formula; space group; case; experiment; theory; remark; calculated band gap [eV]
Pt2MoSe4Te2; C2/m; -; -; rev-vdW-DF2; -; 0.00
La2Au4Zn3Cd; C222; -; -; r2SCAN; -; 0.00
SnAg2MgS4; P-42m; -2% biaxial strain in the (001) plane; -; HSE06; -; 1.69
Pb3GaHf2; P-4m2; at 3 GPa; -; HSE06; -; 0.00
Zn3Cd4S6Se; R3m; +1% biaxial strain in the (0001) plane, other dimensions held; -; HSE06; -; 1.70
Cd3Hg2ZnS6; P3m1; -; -; HISS+SOC; -; 1.73
Zr2Ta; Cmmm; -; -; HSE06; -; 0.00
AuCuRuV; Pmmm; -; -; LDA; -; 0.00
Ti2MgSrN4; P4mm; -; -; HSE06; -; 1.92
VTiCSi; P-3m1; -; -; rMS-RPBEl; -; 0.00
Cd5HgSe4Te2; P3m1; -; -; SCAN0; -; 1.28
gallium monotelluride; R-3m; -; GaTe (layered, C2/m): band gap = 1.8 eV (0 K); rev-vdW-DF2; doubtful: the gap is so narrow that the bands may be crossed or inverted; 0.10